DFT results

La$_{2}$VAgN (P4/mmm) by r2SCAN + SOC => magnetic anisotropy constant 0.40 MJ/m³, magnetic anisotropy energy 0.28 meV per magnetic atom
O3-NaTiS2 (R-3m) by r2SCAN + SOC => magnetic anisotropy constant -0.027 MJ/m³, magnetic anisotropy energy -0.012 meV per magnetic atom
V$_{12}$CrSi$_{3}$ (Pmmm) by r2SCAN + SOC => magnetic anisotropy constant 0.0069 MJ/m³, magnetic anisotropy energy 0.0088 meV per magnetic atom
CaMnOS (Cmc21) by r2SCAN + SOC => magnetic anisotropy constant 0.010 MJ/m³, magnetic anisotropy energy 0.0046 meV per magnetic atom
Fe$_{2}$Co$_{4}$Ga$_{2}$C (I4/mmm) by r2SCAN + SOC => magnetic anisotropy constant 0.26 MJ/m³, magnetic anisotropy energy 0.027 meV per magnetic atom
Hf$_{2}$VPt (P4/mmm) by r2SCAN + SOC => magnetic anisotropy constant -4.36 MJ/m³, magnetic anisotropy energy -2.0 meV per magnetic atom
V6Fe7 (R-3m) by r2SCAN + SOC => magnetic anisotropy constant 0.74 MJ/m³, magnetic anisotropy energy 0.068 meV per magnetic atom, magnetic anisotropy field 3.2 T, magnetic hardness parameter 1.67, bound on the energy product 67 kJ/m³
LiBi$_{2}$MnO$_{6}$ (R3) by r2SCAN + SOC => magnetic anisotropy constant -1.58 MJ/m³, magnetic anisotropy energy -1.2 meV per magnetic atom